Simulation summary

low-density a-InGaZnO4 (ρ = 5.53 g/cm³), In atom (neighbours O at 2.08, 2.10, 2.14 and 2.24 Å; nearest metal In at 3.26 Å; 2.17 Å from the defect) at an O vacancy (charge +1; the missing O was bonded to 2 In and 2 Zn; nearest metals In at 1.9 Å, In at 2.2 Å, Zn at 2.4 Å, Zn at 3.1 Å and Zn at 3.6 Å)
functional: LAK on r2SCAN geometries
remark: not checked against measurements; a learned potential made the glass; the isotropic part lacks core polarization; this form is never the stable one in HSE06
isotropic ¹¹⁵In hyperfine coupling: 951 MHz
principal ¹¹⁵In hyperfine value (smallest in size): 927 MHz
principal ¹¹⁵In hyperfine value (middle in size): 933 MHz
principal ¹¹⁵In hyperfine value (largest in size): 992 MHz